First-principles data

Task: estimate the GGA-PBEsol result for Cd substituting for Zn in tetragonal Mg₂ScZn in P4mm (1 of 8 replaced).
Answer: substitution energy 0.13 eV